At the PBEsol level, CdInGaTe4 [I-4, No. 82] shows a formation energy of -0.33 eV per atom.